DFT results

RuMg4Y5 (P4/mmm, #123)
functional: DFT (r2SCAN)
DOS(E_F): 0.78 per eV per atom

Cu3NiLa2Sb4 (P-4m2, #115)
functional: DFT (r2SCAN)
DOS(E_F): 0.24 per eV per atom

Ag2HgGeTe2Se2 (Fmm2)
functional: r2SCAN+rVV10
DOS(E_F): 0.013 per eV per atom

Co (P6/mmm, #191)
functional: DFT (r2SCAN)
DOS(E_F): 0.74 per eV per atom

GaCu3Ni (Cmcm, #63)
functional: DFT (r2SCAN)
DOS(E_F): 0.36 per eV per atom

Ir4Ca3Ge4 (Immm, #71)
functional: DFT (r2SCAN)
DOS(E_F): 0.39 per eV per atom

AlGa4In3Sr2 (P-4m2, #115)
functional: DFT (r2SCAN)
DOS(E_F): 0.22 per eV per atom

Zn5Ir7B3 (Pmma, #51)
functional: DFT (r2SCAN)
DOS(E_F): 0.26 per eV per atom

Sc4CoRu2In (R-3m)
functional: DFT (r2SCAN)
DOS(E_F): 0.50 per eV per atom

BaNiIn3 (I4mm)
functional: DFT (r2SCAN)
DOS(E_F): 0.60 per eV per atom

Sn4In2PdSr2 (I4/mmm, #139)
functional: DFT (r2SCAN)
DOS(E_F): 0.40 per eV per atom

SnCuBa2S5 (Cmc21, #36)
functional: r2SCAN+rVV10
DOS(E_F): 0.31 per eV per atom

RhY2Si3 (Fmmm, #69)
functional: DFT (r2SCAN)
DOS(E_F): 0.22 per eV per atom

Ga5NiY3 (P-62m, #189)
functional: DFT (r2SCAN)
DOS(E_F): 0.25 per eV per atom

Rh3PdSn2 (Pmc21)
functional: DFT (r2SCAN)
DOS(E_F): 0.50 per eV per atom

YbMn2Ge2 (I4/mmm)
functional: DFT (r2SCAN)
DOS(E_F): 0.48 per eV per atom

Ag2La6C (P21/c, #14)
functional: DFT (r2SCAN)
DOS(E_F): 0.96 per eV per atom

ZnIrCa4 (C2/c, #15)
functional: DFT (r2SCAN)
DOS(E_F): 0.55 per eV per atom

Ti2PS (R3m, #160)
functional: DFT (r2SCAN)
DOS(E_F): 0.73 per eV per atom

Ag2Ca2Ge (C2/m, #12)
functional: DFT (r2SCAN)
DOS(E_F): 0.65 per eV per atom

Au2IrLa3 (C2/m, #12)
functional: DFT (r2SCAN)
DOS(E_F): 0.54 per eV per atom

GaPt2Ca5 (I4/mcm, #140)
functional: DFT (r2SCAN)
DOS(E_F): 0.25 per eV per atom

AlFe10B3 (Fm-3m, #225)
functional: DFT (r2SCAN)
DOS(E_F): 0.44 per eV per atom

ZnTa (Cmme, #67)
functional: DFT (r2SCAN)
DOS(E_F): 0.36 per eV per atom

Ga4AuRuY2 (Amm2, #38)
functional: DFT (r2SCAN)
DOS(E_F): 0.55 per eV per atom

PtCo2Mo (I-4m2, #119)
functional: DFT (r2SCAN)
DOS(E_F): 0.52 per eV per atom

Ni2Sb3As (Pm, #6)
functional: DFT (r2SCAN)
DOS(E_F): 0.40 per eV per atom

Mg5La6Ca (Cmmm, #65)
functional: DFT (r2SCAN)
DOS(E_F): 1.02 per eV per atom

ZrHf12N7 (R-3, #148)
functional: DFT (r2SCAN)
DOS(E_F): 0.58 per eV per atom

In5Ir2Hf4 (P2/m, #10)
functional: DFT (r2SCAN)
DOS(E_F): 0.35 per eV per atom

Sc2Zr5Al (Amm2)
functional: DFT (r2SCAN)
DOS(E_F): 1.00 per eV per atom

Sn5Te6 (C2/m)
functional: r2SCAN+rVV10
DOS(E_F): 0.45 per eV per atom